Simulation summary

Crystal, Space group, Theory, Energy above the convex hull [meV atom⁻¹], Cohesion energy [eV per atom], Volumetric mass density [g cm⁻³]
Zn(C₂NF₃)₂(AsF₆)₂, P2₁/c, r²SCAN+rVV10, 150, 4.14, 2.98